crystal, space group, case, method, remark, result
TaV4Si, "Cmmm, No. 65", -, PET-OMat-S (machine-learned potential), -, bulk modulus 183 GPa
Ti4GaC2S, "P-6m2, No. 187", "neutral vacant titanium site (Va_Ti) (site 1 of 2), 32-atom cell, chemical potentials of the pure elements", GGA-PBEsol, -, defect formation enthalpy ΔH_f 5.20 eV
KCu2NbSe4, Pm, "Ni substituting for Cu (site 2 of 2), 1 in 8", GGA-PBEsol, -, calculated gap between the highest occupied and lowest unoccupied levels 0.000 eV
V2CrS6, "C2/m, No. 12", -, rVV10, -, lowest ω_opt(Γ) (< 0 if imaginary) -73.64 cm⁻¹
Sc2RuPd, "P4/mmm, No. 123", -, r2SCAN meta-GGA, -, volume 17.1 Å3/atom
(010)-oriented Al5NAs4 surface, "Cm, No. 8", 3.8 Å thick film, HISS, -, CBM depth below vacuum 3.26 eV
Ba2YHfO6, "Fm-3m, No. 225", "neutral antisite yttrium on the barium sublattice (Y_Ba), 40-site supercell", r2SCAN meta-GGA, -, mean radial displacement of the defect's first coordination shell (positive outward) -0.175 Å; greatest distance moved by any host atom 0.175 Å
MgLaCuGa, "F-43m, No. 216", "indium atom occupying a magnesium lattice site (In_Mg), 1 out of 8", r2SCAN meta-GGA, -, cell parameter a 6.996 Å; mean dopant–neighbour distance over the 8 closest atoms 3.072 Å; relative change in volume per atom -0.024 %
Mg8SiGe3O16, "Pm, No. 6", -, GGA-PBEsol, -, volume 10.8 Å3/atom
CaTiO3, R-3, "N substituting for O, 1 in 24", r2SCAN+D3(BJ)-ATM, -, net spin magnetisation per cell 1 μ_B; maximum local spin moment 0.667 μ_B
(001)-oriented Tl2ZnF4 surface, "I4/mmm, No. 139", 6.9 Å thick film, r2SCAN meta-GGA, -, E_surf 0.11 J/m^2
(11-20)-oriented CaIn2Ge2 surface, "P-3m1, No. 164", 8.9 Å thick film, r2SCAN meta-GGA, doubtful, WF 3.88 eV
Ti2AlO, "P63/mmc, No. 194", "neutral antisite titanium on the aluminum sublattice (Ti_Al), 32-atom cell, chemical potentials of the pure elements", r2SCAN meta-GGA, -, defect formation enthalpy ΔH_f 0.18 eV
HgZn2SeTe2, "P3m1, No. 156", "neutral copper in an interstitial position (Cu_i), 36-site supercell", r2SCAN meta-GGA, -, calculated gap between the highest occupied and lowest unoccupied levels 0.000 eV
AgPb2ClBr4, "C2/m, No. 12", -, MACE-MPA-0+D3(BJ) (machine-learned potential), -, bulk modulus 37 GPa
Nb5GaSn2, "C2/c, No. 15", "neutral vacant tin site (Va_Sn), 32-atom cell, chemical potentials of the pure elements", r2SCAN meta-GGA, -, defect formation enthalpy ΔH_f 3.37 eV
Hf2B3C, "Imm2, No. 44", -, GGA-PBEsol, -, DOS within ~0.4 eV of E_F 0.274 states/eV per atom
α-Ti, "P63/mmc, No. 194", "cobalt on a lattice site (Co_Ti), 1 out of 36", GGA-PBEsol, -, substitution energy E_sub 0.31 eV
MgFe4Sn6, "I-42m, No. 121", -, GGA-PBEsol, -, heat of formation -0.05 eV atom⁻¹
Mg5La2Y, "I4/mmm, No. 139", -, PET-MAD-S 1.6 (machine-learned potential), without LO-TO splitting, highest Γ-point phonon frequency 222 cm⁻¹
Ti3NbS8, "P-3m1, No. 164", -, GFN1-xTB (tight binding), doubtful: it relaxed to a cell whose proportions differ from the given one's by over 8%, bulk modulus 44 GPa
YPt5As, "P4/mmm, No. 123", "tin atom occupying an arsenic lattice site (Sn_As), 1 out of 4", HSE06 hybrid DFT, -, DOS within ~0.4 eV of E_F 0.143 states/eV per atom
LaB3O6, "C2/c, No. 15", "phosphorus atom occupying an oxygen lattice site (P_O) (site 1 of 3), 1 out of 36", r2SCAN+D4, doubtful: the cell isn't fully relaxed, calculated widest band gap in the vicinity of the Fermi level 2.157 eV; calculated gap between the highest occupied and lowest unoccupied levels 2.024 eV
(10-10)-oriented AuNiBi2 surface, "P-3m1, No. 164", 11.3 Å thick film, r2SCAN meta-GGA, -, WF 4.19 eV